| crystal | symmetry | system | functional | remark | result |
|---|---|---|---|---|---|
| Bi2Te3-type indium(III) telluride | R-3m | +1.2% uniaxial strain along [0001] | r2SCAN+D3(BJ) | - | density of states N(E) averaged over approximately E$_{F}$ ± 0.2 eV 0.246 states/eV per atom; strain energy 0.355 meV atom⁻¹; uniaxial stress σ (positive in tension) 0.295 GPa |
| Ti$_{2}$VAu | P4$_{2}$/mmc | - | HISS | - | density of states N(E) averaged over approximately E$_{F}$ ± 0.2 eV 0.557 states/eV per atom |
| L21 MgNi$_{2}$Sb | - | - | r2SCAN+SOC | - | density of states N(E) averaged over approximately E$_{F}$ ± 0.2 eV 0.401 states/eV per atom; mean Fermi velocity ⟨v$_{F}$⟩ 6.499 10⁵ m/s |
| Mn$_{2}$CuGe | P4/mmm | - | hybrid DFT (HSE06) | doubtful: it relaxed to a cell whose proportions differ from the given one's by over 8% | density of states N(E) averaged over approximately E$_{F}$ ± 0.2 eV 0.208 states/eV per atom; electron spin polarization in an energy window around E$_{F}$ 16.83 %; largest on-site spin moment 4.345 μ_B |
| RhGe$_{2}$ | Pnnm | - | WC | - | density of states N(E) averaged over approximately E$_{F}$ ± 0.2 eV 0.374 states/eV per atom |
| BaAgZnAl2 | Imm2 | - | hybrid DFT (HSE06) | - | density of states N(E) averaged over approximately E$_{F}$ ± 0.2 eV 0.553 states/eV per atom |
| MoVP | P-62m | on the lattice of NbVP | vdW-DF | - | density of states N(E) averaged over approximately E$_{F}$ ± 0.2 eV 0.922 states/eV per atom |
| kotulskite (palladium monotelluride) | P6$_{3}$/mmc | -2.25% uniaxial strain along [0001] | AM05 | - | density of states N(E) averaged over approximately E$_{F}$ ± 0.2 eV 0.512 states/eV per atom; mean Fermi velocity ⟨v$_{F}$⟩ 5.948 10⁵ m/s; strain energy 4.254 meV atom⁻¹; uniaxial stress σ (positive in tension) -2.957 GPa |
| Ir$_{2}$RhNi | I-4m2 | - | hybrid DFT (HSE06) | - | density of states N(E) averaged over approximately E$_{F}$ ± 0.2 eV 0.775 states/eV per atom; mean Fermi velocity ⟨v$_{F}$⟩ 5.139 10⁵ m/s |
| Cu$_{3}$AsS$_{4}$ | P-43m | +2% uniaxial strain along [110], other dimensions held | WC | - | density of states N(E) averaged over approximately E$_{F}$ ± 0.2 eV 0.379 states/eV per atom |
| HfMoS3Te | P3m1 | +0.8% biaxial strain in the (0001) plane | DFT (LDA) | - | density of states N(E) averaged over approximately E$_{F}$ ± 0.2 eV 0.336 states/eV per atom; strain energy 1.594 meV atom⁻¹; average in-plane normal stress (+ tensile, − compressive) 1.702 GPa |
| TiO3 | P6322 | on the lattice of IrO3 | PBEsol+SOC | doubtful: the run may have ended in a false, metastable or unconverged electronic or spin state | density of states N(E) averaged over approximately E$_{F}$ ± 0.2 eV 1.584 states/eV per atom; largest on-site spin moment 0.000 μ_B |
| MoCu$_{3}$ | Pmmn | on the lattice of MoNi3 | DFT (r2SCAN) | - | density of states N(E) averaged over approximately E$_{F}$ ± 0.2 eV 0.792 states/eV per atom |
| YPd2Al | P63/mmc | - | HSEsol+SOC | - | density of states N(E) averaged over approximately E$_{F}$ ± 0.2 eV 0.506 states/eV per atom |
| 1T-titanium diselenide | - | - | DFT (r2SCAN) | - | density of states N(E) averaged over approximately E$_{F}$ ± 0.2 eV 0.233 states/eV per atom; mean Fermi velocity ⟨v$_{F}$⟩ 3.266 10⁵ m/s |
| ZrPd$_{2}$Ag | I4/mmm | - | DFT (r2SCAN) | - | density of states N(E) averaged over approximately E$_{F}$ ± 0.2 eV 0.389 states/eV per atom; mean Fermi velocity ⟨v$_{F}$⟩ 5.329 10⁵ m/s; polarization-averaged intraband plasma energy 4.528 eV; basal-plane Drude plasma energy ħω_p 4.609 eV; c-axis Drude plasma frequency 4.363 eV; direction-averaged ρλ 14.57 10⁻¹⁶ Ω m² |
| CaRh2TlSi | I4mm | at 5 GPa | OFR2 | - | density of states N(E) averaged over approximately E$_{F}$ ± 0.2 eV 0.393 states/eV per atom |
| Zr$_{4}$GaC$_{2}$S | P-6m2 | - | revTPSS | - | density of states N(E) averaged over approximately E$_{F}$ ± 0.2 eV 0.270 states/eV per atom |
| TaNb$_{2}$HfN$_{4}$ | Pmm2 | - | DFT (r2SCAN) | - | density of states N(E) averaged over approximately E$_{F}$ ± 0.2 eV 0.388 states/eV per atom |
| TiNbTaC$_{3}$ | Imm2 | - | DFT (PBEsol) | - | density of states N(E) averaged over approximately E$_{F}$ ± 0.2 eV 0.315 states/eV per atom; Hill shear modulus 219.3 GPa; isotropic Young's modulus in the Voigt–Reuss–Hill (VRH) scheme 532.7 GPa; polarization-averaged intraband plasma energy 6.360 eV; direction-averaged ρλ 8.948 10⁻¹⁶ Ω m²; ν$_{H}$ 0.215 |
| Pd2Zn3 | R-3m | - | DFT (r2SCAN) | - | density of states N(E) averaged over approximately E$_{F}$ ± 0.2 eV 0.188 states/eV per atom |
| Ti$_{2}$Mo$_{2}$C$_{3}$N | Cmmm | - | BEEF-vdW | - | density of states N(E) averaged over approximately E$_{F}$ ± 0.2 eV 0.370 states/eV per atom |
| BeCdSi$_{2}$Bi$_{4}$ | I-4 | - | DFT (LDA) | - | density of states N(E) averaged over approximately E$_{F}$ ± 0.2 eV 0.059 states/eV per atom |
| D03 Fe$_{3}$Ga | - | +6.75% shear strain between [001] and [110] | hybrid DFT (HSE06) | - | density of states N(E) averaged over approximately E$_{F}$ ± 0.2 eV 0.322 states/eV per atom |
| IrPd$_{3}$ | I4/mmm | - | HSE03 | - | density of states N(E) averaged over approximately E$_{F}$ ± 0.2 eV 0.974 states/eV per atom; mean Fermi velocity ⟨v$_{F}$⟩ 3.655 10⁵ m/s |
| MoPtAl$_{2}$ | P4/mmm | - | DFT (PBEsol) | - | density of states N(E) averaged over approximately E$_{F}$ ± 0.2 eV 0.660 states/eV per atom; mean Fermi velocity ⟨v$_{F}$⟩ 3.665 10⁵ m/s; ν$_{H}$ 0.345; polycrystalline longitudinal elastic wave velocity v$_{l}$ 5.351 km/s; shear sound speed (polycrystalline) 2.601 km/s; θ$_{D}$ from elastic constants 357.3 K |
| CdRh$_{2}$ | Fd-3m | - | HSEsol | - | density of states N(E) averaged over approximately E$_{F}$ ± 0.2 eV 0.598 states/eV per atom |
| MgSc$_{2}$B$_{6}$ | P6/mmm | - | hybrid DFT (HSE06) | - | density of states N(E) averaged over approximately E$_{F}$ ± 0.2 eV 0.129 states/eV per atom; Hill shear modulus 191.4 GPa; isotropic Young's modulus in the Voigt–Reuss–Hill (VRH) scheme 427.4 GPa; second-order elastic constant C$_{11}$ 517.7 GPa; second-order elastic constant C$_{12}$ 55.77 GPa; second-order elastic constant C$_{13}$ 34.42 GPa |
| CaAlNbIr$_{2}$ | I-4m2 | - | DFT (r2SCAN) | - | density of states N(E) averaged over approximately E$_{F}$ ± 0.2 eV 0.753 states/eV per atom; polarization-averaged intraband plasma energy 3.514 eV; basal-plane Drude plasma energy ħω_p 3.399 eV; c-axis Drude plasma frequency 3.732 eV; direction-averaged ρλ 14.81 10⁻¹⁶ Ω m²; resistivity–mean free path product in the basal plane 15.93 10⁻¹⁶ Ω m² |
| HfCdGa$_{2}$ | P4/mmm | - | MS2 | - | density of states N(E) averaged over approximately E$_{F}$ ± 0.2 eV 0.327 states/eV per atom; mean Fermi velocity ⟨v$_{F}$⟩ 7.697 10⁵ m/s |
| HfCu$_{2}$ | P6/mmm | +0.75% biaxial strain in the (0001) plane | hybrid DFT (HSE06) | - | density of states N(E) averaged over approximately E$_{F}$ ± 0.2 eV 0.373 states/eV per atom; mean Fermi velocity ⟨v$_{F}$⟩ 5.606 10⁵ m/s; average in-plane normal stress (+ tensile, − compressive) 2.141 GPa |
| TaCrMn | Imma | - | r2SCAN+rVV10 | - | density of states N(E) averaged over approximately E$_{F}$ ± 0.2 eV 0.868 states/eV per atom; electron spin polarization in an energy window around E$_{F}$ 34.87 %; largest on-site spin moment 2.053 μ_B |